compound	space group	case	functional	remark	result
NH2 adsorbed on Mo(110) precovered with 12.5 CO per nm²	-	1.12 nm² cell	rev-vdW-DF2	this method missed its lab check on clean surfaces	formation energy relative to NH3(g) and H2(g) -0.59 eV; shift in adsorption energy vs. the clean surface (positive if weaker) 0.65 eV
gaseous Hf(OSiH2OSiH2OSiH2OSiH2CH3)(CH3)Cp2	-	-	ωB97X-D3(BJ)	-	electric dipole moment 2.19 D
gaseous Ir(C5Me5)(CO)2	-	name: dicarbonyl(pentamethylcyclopentadienyl)iridium	ωB97M-V//ωB97X-D3(BJ)	-	contribution of carbon 2p atomic orbitals to the molecular orbital that loses an electron on vertical ionization 60 %; contribution of iridium 5d atomic orbitals to the molecular orbital that loses an electron on vertical ionization 19 %; contribution of oxygen 2p atomic orbitals to the molecular orbital that loses an electron on vertical ionization 12 %; contribution of hydrogen 1s atomic orbitals to the molecular orbital that loses an electron on vertical ionization 5 %; rms radius of the orbital vacated by ionization without geometry relaxation 2.3 angstrom
Mo3Si	Pm-3n	B on Si's site	PBEsol	not checked against measurements	relative formation energy of B (most stable site = 0) under extreme Mo-rich conditions, at which a native defect forms at no energy cost 0.00 eV; relative formation energy of B (most stable site = 0) under extreme Si-rich conditions, at which a native defect forms at no energy cost 0.83 eV; defect formation energy relative to the lowest-energy B site, with chemical potentials halfway between their extremes 0.00 eV
unimolecular decomposition of ZrF2(OH)(g) to ZrF(OH)(g) and F(g)	-	-	r2SCAN-D4//ωB97X-D3(BJ)	not checked against measurements; a ground state's spin is unsure	0 K bond dissociation energy 6.92 eV
RhCl(PF3)2(ads) → RhCl(PF3)(ads) + PF3(ads) on Rh(111)	-	-	r2SCAN+rVV10//rev-vdW-DF2	this method puts whole depositions too far uphill; the slab's lower magnetic state isn't used	reaction energy with each species adsorbed separately -0.51 eV
diamond cubic silicon	-	N_{i} center, charge 0, spin 1/2, about Cs symmetry, nucleus: Si with 4 Si at 2.33 to 2.36 Å, 3.72 Å from the atom with the most spin, mean of 2 alike	DD-PBE0 on HSE06 geometries	the isotropic part lacks core polarization	isotropic hyperfine interaction with the ²⁹Si nucleus -21.2 MHz; axial spin-dipolar term b of the ²⁹Si A-tensor (A∥ = a_iso + 2b) -3.28 MHz
Ga3Hf3Nb2	P6_3/mcm	at the r2SCAN equilibrium geometry	r2SCAN	-	ballistic conductance per unit area across the (0001) plane 0.253 ×10¹⁵ S/m²; ballistic conductance per unit area across the (10-10) plane 0.209 ×10¹⁵ S/m²; ballistic conductance per unit area across the (11-20) plane 0.212 ×10¹⁵ S/m²; ballistic conductance per unit area across the (10-11) plane 0.257 ×10¹⁵ S/m²
surface reaction H2O_ad → OH_ad + H_ad on Si-terminated CoSi2(111) in the presence of 10.8 coadsorbed O per nm²	-	A = 1.12 nm²	harmonic transition-state theory on r2SCAN+rVV10//rev-vdW-DF2	the same calculation in rev-vdW-DF2 missed its lab check on clean surfaces' barriers; the surface itself rearranges; the layer rearranges into a lower form than its reference; the layer has a lower arrangement that the search missed; the barrier may be too high, as the path starts above the reactants' lowest state; counts from the reactant's rearranged layer; the top may be too high, as its layer is in a higher form than the reactant's; may include a further rebuilding of the surface; may be too fast, as any rise to the separated fragments isn't counted	log10 of the rate constant of the forward reaction in s⁻¹ at 200 °C -3.1; log10 of the rate constant of the forward reaction in s⁻¹ at 300 °C -0.3; log10 of the rate constant of the forward reaction in s⁻¹ at 400 °C 1.6
gas-phase electron–GaH2(NH2) collision process yielding the GaH(NH2)⁺ fragment ion, a neutral H atom and 2 free electrons	-	-	B2GP-PLYP-D3(BJ)//ωB97X-D3(BJ)	not checked against measurements	thermochemical threshold E_th(0 K) 10.17 eV
gaseous zinc dichloride (ZnCl2)	-	Cl atom (bonded to Zn; one of 2 alike), molecule in vacuo	r2SCAN+rVV10	-	r(Cl-Zn) 2.05 angstrom
4H-silicon carbide	P6_3mc	Co_{i} center, 4H polytype, charge +1, spin 1, about C3v symmetry, nucleus: Si with 4 C at 1.88 to 1.90 Å, 3.78 Å from the atom with the most spin, mean of 3 alike	HSE06	-	local spin population from Voronoi analysis 0.009 electrons; net s-electron spin within the atom's projector augmented-wave sphere 0.002 electrons; atomic p spin population ρ_p (PAW sphere) 0.003 electrons; d-projected spin magnetization within the atom's PAW sphere 0.001 electrons
amorphous In-Ga-Zn oxide (In:Ga:Zn = 10:1:1)	-	In atom (bonded to 4 O; to 5 O without the defect; 3.07 Å from the defect) at an O vacancy holding one H (charge +1; as H on metal; the missing O was bonded to 4 In; nearest metals In at 2.2 Å, In at 2.2 Å, In at 2.5 Å, In at 3.1 Å and Zn at 3.4 Å)	HSE06 on r2SCAN geometries	such values missed their lab check, which had only other elements; a learned potential made the glass	C_Q(¹¹⁵In) -361 MHz
non-crystalline In-Zn oxide of metal composition In:Zn = 1:3	-	In atom (bonded to 5 O at 2.09 to 2.16 Å), sample 2, generated by quenching, no defect introduced	r2SCAN with semicore states	such values missed their lab check, which had only other elements; a learned potential made the glass	C_Q(¹¹⁵In) 154 MHz
a free-standing (001) film of 6 cation layers cut from β (C2/m) Ga2O3	-	indexed on a 12.2 × 3.0 × 5.8 Å cell, at +2% biaxial strain, bare	one-shot HSE06 on r2SCAN+rVV10 orbitals and geometries	not checked against measurements	surface energy per unit area (mean of both faces, relative to the equally strained crystal) 1.2 J/m2; energy relative to the bulk β (C2/m) phase without strain 257.4 meV per cation; energy of the equally strained crystal that it was cut from relative to the bulk β (C2/m) phase without strain 19.5 meV per cation
anatase-phase TiO2 with 2 Ti replaced by P and 2 O replaced by N in a cell of 8 formula units	-	most stable of the configurations tested, unstressed P21 structure, axes as in ideal anatase with a ≤ b, single-domain constant-strain values at 0 K	r2SCAN+rVV10 with PBEsol's Born charges and ε∞	this method missed its lab check	b-axis relative permittivity between −1 and +1 MV/cm 27.1; induced polarisation along the b axis at 1 MV/cm, in the stiffer sense 2.30 μC cm⁻²; ESD at 1 MV/cm along b (stiffer bias polarity) 1.14 J/cm³; electric-field-induced polarisation under 1 MV/cm in the more polarisable sense of the b axis 2.33 μC cm⁻²; stored energy density U under an electric field of 1 MV/cm in the more polarizable sense along b 1.16 J/cm³
two-Si-backed N dangling-bond trap near the Si3N4-on-Si(001) interface	-	depth in a-Si3N4 = 3.1 Å, relative to interface 1	HISS	one site in one model; one charge is only metastable; the same calculation in HSE06 missed its lab check	E_t − E_v (+1/0), Si -1.22 eV
one Ne atom on free-standing monolayer h-BN with a ten-atom hole (two fused rings) whose 8 rim atoms each carry one H	-	the relaxed defect's two sides differ, and one is called the upper	HSE06-D3(BJ) on r2SCAN+rVV10 geometries	r2SCAN+rVV10 missed its lab check on the few such cases measured; partly strain, at r2SCAN+rVV10's lattice constant	permeation transition-state energy relative to the gas phase 0.113 eV; barrier to pass through the sheet from its physisorption well on the upper side 0.139 eV
amorphous Ta2O5 with 4.7 OH per nm²	-	reaction O-H* + Hf(NMe2)4 → O-Hf(NMe2)3* + HNMe2 (Hf(NMe2)4 = tetrakis(dimethylamido)hafnium) at a full inhibitor layer of bis(dimethylamino)dimethylsilane (bound by SiMe2(NMe2)2 + H* → SiC4H12N* + C2H7N; 3.1 per nm²), less one molecule per cell,, 1.27 nm² cell, gas at 10 Pa	transition-state theory on ωB97M-V//r2SCAN+rVV10	not checked against measurements; from a constrained structure, not a true saddle; one patch of a glass that a learned potential made; the slab has a lower form; with estimated vibrations	Arrhenius activation energy at 250 °C, relative to the adsorbed state 0.31 eV; log10 of the first-order rate constant for reaction of the adsorbed species, in s⁻¹, at 250 °C 5.4; decadic logarithm of the reverse reaction rate constant, k in s⁻¹, at 250 °C 2.5; lg of the reactive collision probability at the surface at 250 °C -4.8
reaction Ru(C6H6)(tmm)* + O* → Ru(C6H6)* + CH2C(CH2)CH2O* on Ru(0001)	-	tmm: trimethylenemethane	rev-vdW-DF2	this method missed its lab check; only an estimate, as no saddle converged	transition-state energy relative to the separately adsorbed reactants 0.71 eV
underdense amorphous InGaZnO4 of density 5.53 g/cm³	-	O atom (bonded to 2 Ga and 1 Zn; 3.45 Å from the defect) at interstitial H (charge +1; as a hydroxyl; nearest metals Zn at 2.5 Å, Ga at 2.5 Å, Zn at 2.5 Å, Ga at 2.7 Å and Zn at 3.0 Å)	LAK on r2SCAN geometries	such values missed their lab check; a learned potential made the glass	¹⁷O C_Q 4.91 MHz
gas-phase electron–BCl2(PH3) collision process yielding the BCl(PH3)⁺ fragment ion, a neutral Cl atom and 2 free electrons	-	-	B2GP-PLYP-D3(BJ)//ωB97X-D3(BJ)	not checked against measurements	thermochemical threshold E_th(0 K) 11.16 eV
disilicon dinitride oxide	Cmc2_1	C_{N}–C_{N} pair, charge +1, spin 1/2, about C1 symmetry, nucleus: O with 2 Si at 1.61 to 1.63 Å, 2.82 Å from the atom with the most spin	HSE06	this charge is never the stable one	isotropic hyperfine parameter a for ¹⁷O -1.72 MHz; oxygen-17 anisotropic hyperfine constant b, defined by A∥ = a + 2b -4.19 MHz; ¹⁷O NQCC -5.08 MHz; quadrupolar asymmetry parameter η_Q 0.08; local spin population from Voronoi analysis 0.022 electrons; atomic p spin population ρ_p (PAW sphere) 0.019 electrons
HBr adsorbed on hydroxylated hexagonal La2O3(0001), with 10.0 OH per nm²	-	coverage 0.83 per nm², intact	ωB97M-V//r2SCAN+rVV10	not checked against measurements; one of several forms of this termination; the surface is metastable, as it has a lower form; at best metastable, as a reacted form is lower in r2SCAN+rVV10	adsorbate binding energy E_b (more negative = stronger binding) -0.33 eV